Calculations on a pair made of a Sn substitutional on Zn and an Ag substitutional on Zn in zincite (zinc monoxide) (charge +2, spin 1/2, about C1 symmetry, nucleus: Zn with 4 O at 1.94 to 2.00 Å, 3.05 Å from the atom with the most spin) with DFT-HSE06 (remark: the sign means little, as η is near 1) yield a quadrupole coupling eQVzz/h of ⁶⁷Zn of -7.22 MHz and a field-gradient asymmetry η of 0.93.